Task: estimate the r2SCAN+rVV10 result for ZrO2:(V,N) in the polar Pca2₁ phase, 3.12% cation-site V and 1.56% anion-site N (cell relaxed to zero stress, single Zr31VO63N SQS, all units switched together via the tetragonal structure) (remark: not checked against measurements).
Answer: energy barrier for polarization reversal 39.2 meV per formula unit, energy difference between the reversed and initial states at fixed dopant positions 3.5 meV per formula unit and half the switched polarization along c 50.9 μC cm⁻²